DFT results

| Compound | Space group | Theory | Result |
|---|---|---|---|
| NiSi9 | P-3m1 | r²SCAN | energy above competing phases 7 meV/atom |
| Ca$_3$O$_2$Br$_2$ | #12 | diffusion Monte Carlo on cohesion (with LDA's fixed nodes, against r²SCAN) | correction by diffusion Monte Carlo to the cohesive energy -0.09 eV per atom |